DFT results

B3PW91 gives tetragonal AlCaInSe₄ in #82 a calculated Eg (direct) of 3.692 eV.